Calculated properties

- 4H-SiC (P63mc) with Mn on 1.56% of the Si sites (7.6×10²⁰ cm⁻³), periodic array of neutral dopants, site beside 4 C (quasi-cubic), at the undoped r2SCAN lattice, site symmetry 3m, no spin-orbit coupling: r2SCAN (remark: not checked against measurements; another form is close in energy, and other methods may prefer it) computed average energy of the lowest majority-spin Mn d gap state above the VB edge 1.25 eV, computed bottom of the lowest majority-spin Mn d level in the gap (above the valence band edge) 1.08 eV, computed E_top of the lowest majority-spin Mn d gap level, E − E_VBM 1.39 eV, occupancy of the lowest-lying majority-spin Mn d gap state 52 %, share on Mn of the lowest majority-spin Mn d level in the gap 47 %